Task: estimate the G0W0@r²SCAN result for 4H-silicon carbide (P63mc).
Answer: calculated smallest direct gap from G0W0 with spin-orbit coupling 4.71 eV and calculated offset of the smallest direct gap above the band gap in G0W0 with SOC 1.24 eV

Q: What does G0W0@r²SCAN give for monoclinic B2P2O7F2 (C2)?
A: The calculated smallest direct gap from G0W0 with spin-orbit coupling is 11.69 eV and the calculated offset of the smallest direct gap above the band gap in G0W0 with SOC is 0.23 eV.

Q: What does G0W0@r²SCAN (with r²SCAN's spin-orbit coupling added) give for tetragonal SrPbSeS (P4/mmm)?
A: The calculated smallest direct gap from G0W0 with spin-orbit coupling is 0.78 eV and the calculated offset of the smallest direct gap above the band gap in G0W0 with SOC is 0.00 eV.

Q: What does G0W0@r²SCAN (with r²SCAN's spin-orbit coupling added) give for rhombohedral lutetium bismuth oxide LuBiO3 (R3c)?
A: The calculated smallest direct gap from G0W0 with spin-orbit coupling is 4.20 eV and the calculated offset of the smallest direct gap above the band gap in G0W0 with SOC is 0.13 eV.

Q: What does G0W0@r²SCAN (with r²SCAN's spin-orbit coupling added) give for trigonal lead metaniobate (P-3)?
A: The calculated smallest direct gap from G0W0 with spin-orbit coupling is 4.18 eV and the calculated offset of the smallest direct gap above the band gap in G0W0 with SOC is 0.19 eV.

Q: What does G0W0@r²SCAN (with r²SCAN's spin-orbit coupling added) give for rhombohedral BaGe2Te5 (R32)?
A: The calculated smallest direct gap from G0W0 with spin-orbit coupling is 1.45 eV and the calculated offset of the smallest direct gap above the band gap in G0W0 with SOC is 0.10 eV.

Task: estimate the G0W0@r²SCAN (with r²SCAN's spin-orbit coupling added) result for Ca3Al2Ge3O12 (I41/acd).
Answer: calculated smallest direct gap from G0W0 with spin-orbit coupling 6.45 eV and calculated offset of the smallest direct gap above the band gap in G0W0 with SOC 0.00 eV

Task: estimate the G0W0@r²SCAN (with r²SCAN's spin-orbit coupling added) result for tetragonal magnesium indium tin arsenide MgIn2SnAs4 (I-42m).
Answer: calculated smallest direct gap from G0W0 with spin-orbit coupling 0.91 eV and calculated offset of the smallest direct gap above the band gap in G0W0 with SOC 0.00 eV

Task: estimate the G0W0@r²SCAN (with r²SCAN's spin-orbit coupling added) result for hexagonal tin(IV) pyrophosphate (P63/m).
Answer: calculated smallest direct gap from G0W0 with spin-orbit coupling 7.98 eV and calculated offset of the smallest direct gap above the band gap in G0W0 with SOC 0.00 eV

Q: What does G0W0@r²SCAN (with r²SCAN's spin-orbit coupling added) give for hexagonal CsBC5 (P-6m2)?
A: The calculated smallest direct gap from G0W0 with spin-orbit coupling is 0.80 eV and the calculated offset of the smallest direct gap above the band gap in G0W0 with SOC is 0.13 eV.

Task: estimate the G0W0@r²SCAN (with r²SCAN's spin-orbit coupling added) result for PbTeO3 (P41).
Answer: calculated smallest direct gap from G0W0 with spin-orbit coupling 4.40 eV and calculated offset of the smallest direct gap above the band gap in G0W0 with SOC 0.21 eV

Task: estimate the G0W0@r²SCAN (with r²SCAN's spin-orbit coupling added) result for monoclinic Cs3Bi2NbV2O12 (Cc).
Answer: calculated smallest direct gap from G0W0 with spin-orbit coupling 5.02 eV and calculated offset of the smallest direct gap above the band gap in G0W0 with SOC 0.02 eV

Q: What does G0W0@r²SCAN (with r²SCAN's spin-orbit coupling added) give for BiSF (P4/nmm)?
A: The calculated smallest direct gap from G0W0 with spin-orbit coupling is 2.23 eV and the calculated offset of the smallest direct gap above the band gap in G0W0 with SOC is 0.22 eV.

Task: estimate the G0W0@r²SCAN (with r²SCAN's spin-orbit coupling added) result for trigonal Cd4TeS3 (P3m1).
Answer: calculated smallest direct gap from G0W0 with spin-orbit coupling 0.77 eV and calculated offset of the smallest direct gap above the band gap in G0W0 with SOC 0.00 eV

Task: estimate the G0W0@r²SCAN result for monoclinic calcium orthovanadate (C2/m).
Answer: calculated smallest direct gap from G0W0 with spin-orbit coupling 6.15 eV and calculated offset of the smallest direct gap above the band gap in G0W0 with SOC 0.13 eV

Task: estimate the G0W0@r²SCAN (with r²SCAN's spin-orbit coupling added) result for NbOI3 (Cm).
Answer: calculated smallest direct gap from G0W0 with spin-orbit coupling 2.53 eV and calculated offset of the smallest direct gap above the band gap in G0W0 with SOC 0.09 eV